Relaxed structures from a DFT study of the reaction AlCl3* → AlCl2* + Cl* on Al-terminated Al3Ta(110) precovered with 8.6 CH3O per nm²

They can include metastable forms and reference structures, such as a clean host or a free molecule. Learned potentials proposed many of the starting structures, and made any amorphous part.

A slab (Al66C12H36O12Ta18), relaxed in rev-vdW-DF2 with the first 48 atoms held:
144
Lattice="10.8783 0 0 -2.7196 12.8247 0 0 0 27.5" pbc="T T F"
Al 1.36 2.138 6
Al 4.079 2.138 6
Al 6.799 2.138 6
Al 9.518 2.138 6
Al -1.36 6.412 6
Al 1.36 6.412 6
Al 4.079 6.412 6
Al 6.799 6.412 6
Al -1.36 10.687 6
Al 1.36 10.687 6
Al 4.079 10.687 6
Al 6.799 10.687 6
Al 0 0 7.36
Ta 2.72 0 7.36
Al 5.439 0 7.36
Ta 8.159 0 7.36
Ta 0 4.275 7.36
Al 2.72 4.275 7.36
Ta 5.439 4.275 7.36
Al 8.159 4.275 7.36
Al 0 8.55 7.36
Ta 2.72 8.55 7.36
Al 5.439 8.55 7.36
Ta 8.159 8.55 7.36
Al 1.36 2.138 8.72
Al 4.079 2.138 8.72
Al 6.799 2.138 8.72
Al 9.518 2.138 8.72
Al -1.36 6.412 8.72
Al 1.36 6.412 8.72
Al 4.079 6.412 8.72
Al 6.799 6.412 8.72
Al -1.36 10.687 8.72
Al 1.36 10.687 8.72
Al 4.079 10.687 8.72
Al 6.799 10.687 8.72
Ta 0 0 10.079
Al 2.72 0 10.079
Ta 5.439 0 10.079
Al 8.159 0 10.079
Al 0 4.275 10.079
Ta 2.72 4.275 10.079
Al 5.439 4.275 10.079
Ta 8.159 4.275 10.079
Ta 0 8.55 10.079
Al 2.72 8.55 10.079
Ta 5.439 8.55 10.079
Al 8.159 8.55 10.079
Al 1.371 2.133 11.433
Al 9.504 2.145 11.416
Al 6.782 2.155 11.448
Al -1.353 6.405 11.446
Al 1.363 6.404 11.43
Al 4.099 6.417 11.419
Al 4.071 10.678 11.404
Al 6.816 10.688 11.432
Al 6.801 6.403 11.453
Al -1.345 10.685 11.502
Al 1.348 10.692 11.489
Al 4.077 2.163 11.6
Ta 0.016 4.292 12.715
Ta 5.472 4.354 12.711
Ta 2.718 8.509 12.685
Ta 8.157 8.515 12.688
Ta 5.423 12.784 12.734
Ta 2.733 0.012 12.818
Al 0.018 8.556 12.841
Al 2.75 4.346 12.865
Al 8.16 4.289 12.897
Al 2.709 12.8 12.898
Al 5.425 8.474 12.954
Al 8.117 12.821 13.013
Al 4.045 10.647 14.046
Al 9.631 2.236 14.067
Al 1.464 2.317 14.08
Al 6.662 10.57 14.095
Al 6.878 2.062 14.151
Al 1.36 6.468 14.183
Al 9.492 6.452 14.204
Al 4.082 6.422 14.284
Al 6.792 6.392 14.302
Al 1.319 10.555 14.312
O -1.707 11.972 14.494
Al -1.635 10.058 14.589
Al 3.839 1.144 15.128
O 5.375 2.276 15.249
O 8.295 2.26 15.459
O 8.198 6.151 15.544
O 2.671 6.31 15.526
O -0.011 6.621 15.457
O 2.815 10.733 15.507
H 0.466 0.803 15.628
O 5.432 6.567 15.632
O -0.071 10.139 15.624
O 2.439 2.336 15.723
O 7.696 10.274 15.717
C -1.825 12.625 15.78
H 5.405 4.185 16.065
H 8.527 0.326 16.246
H -0.834 12.703 16.232
H 3.009 8.79 16.275
C 5.427 3.141 16.404
H 9.276 4.607 16.442
H -2.513 12.066 16.423
H 3.279 4.606 16.543
H 7.662 8.361 16.532
C 8.507 1.381 16.577
H 1.528 4.922 16.555
C 8.385 5.23 16.628
C 2.519 5.39 16.611
C 3.116 9.843 16.593
O 4.012 0.362 16.714
H 7.518 4.571 16.723
C -0.007 7.244 16.736
H 6.144 9.29 16.678
C 7.241 9.364 16.71
H 0.899 7.854 16.847
H -0.896 7.881 16.851
H 4.156 10.017 16.918
C 1.894 2.404 17.045
H 0.876 2.827 16.998
H 6.344 2.955 16.977
C 5.383 6.734 17.046
C -0.104 10.436 17.042
H 3.305 12.736 17.043
H 9.47 1.631 17.055
H 4.566 2.931 17.051
H 0.371 11.408 17.223
H 7.705 1.511 17.317
H 4.65 7.509 17.321
H 6.371 7.02 17.43
H 2.455 10.053 17.443
H -1.147 10.466 17.389
H 1.864 1.409 17.51
H 5.089 5.79 17.535
H -0.018 6.473 17.525
C 5.093 0.167 17.58
H 8.519 5.795 17.565
H 2.616 5.927 17.57
H 0.417 9.648 17.601
H 2.511 3.047 17.692
H 7.542 9.72 17.713
H 5.288 1.06 18.209
H 2.161 12.158 18.279
